DFT results

At the r²SCAN level, the (31-1) surface of B4C (Cm) (remark: may be polar) shows a surface formation energy of 3.23 J m-2. According to r²SCAN, the (21-31) surface of ZrPb2 (P6222) has a surface formation energy of 0.89 J m-2. According to r²SCAN, the (211) surface of fluorite-type MgF2 (Fm-3m) (remark: perhaps lowered by a distortion) has a surface formation energy of 0.59 J m-2. According to r²SCAN+rVV10, the (210) orthorhombic LiSn2O6H3 surface (Pmn21, no. 31) has a surface formation energy of 1.16 J m-2. According to r²SCAN, the (001) orthorhombic strontium cerium oxide SrCe2O4 surface (Cmcm, no. 63) has a surface formation energy of 0.89 J m-2. According to r²SCAN+rVV10, the (010) monoclinic lanthanum bismuth sulfide LaBi3S8 surface (Cm, no. 8) has a surface formation energy of 0.71 J m-2. According to r²SCAN, the (112) tetragonal tristrontium silicate surface (P4/ncc, no. 130) has a surface formation energy of 1.22 J m-2. At the r²SCAN level, the (10-11) hexagonal lanthanum nickel antimonide LaNiSb surface (P63/mmc, no. 194) (ISPIN = 1) shows a surface formation energy of 1.05 J m-2. At the r²SCAN level, the (11-20) hexagonal scandium molybdenum nitride Sc4Mo12N21 surface (P-62m, no. 189) shows a surface formation energy of 2.44 J m-2. According to r²SCAN+U+rVV10, the (203) orthorhombic copper scandium oxide Cu2Sc2O5 surface (Pna21, no. 33) (remark: may be polar) has a surface formation energy of 1.54 J m-2. At the r²SCAN level, the (10-11) rhombohedral intermetallic Zr4V2W3Re3 surface (R-3m, no. 166) shows a surface formation energy of 3.05 J m-2. At the r²SCAN+rVV10 level, the (100) surface of BaHfSe3 (Pnma) shows a surface formation energy of 0.65 J m-2.